r2SCAN+rVV10 predicts that SiH2(NEt2)2 adsorbed on dried amorphous SiO2, with strained, exposed Si and 1.4 free OH per nm² (coverage 0.69 per nm², reacted: split into SiC4H12N (on O) and C4H10N (on Si), 1 Si-N bond opened) (remark: this method missed its lab check; one small patch, and a learned potential made the glass; the surface is metastable, as it has a lower form; other products may be lower) has a reactive adsorption energy relative to the gas-phase molecule (negative = exothermic) of -3.87 eV.